Simulation summary

The etch step HCl(g) → Cl (on 1 Ti) + H (on 1 O), with the surface's Ti-F formed (HCl splitting its H-Cl bond, starting over Ti and O) on fluorinated anatase TiO2(001) slab, terminal F density 4.7 nm⁻² (1.28 nm² surface cell) was studied in rev-vdW-DF2//r²SCAN+rVV10 (remark: not checked against measurements; other bonds change too), where its reaction energy of the same dissociation from separated reactants to the lowest-energy product found (bonding may differ from the equation) equals -0.54 eV.